DFT results

KInS2 (space group R-3m), (11-20) surface, 7.9 Å film / r2SCAN / surface energy σ 0.26 J m-2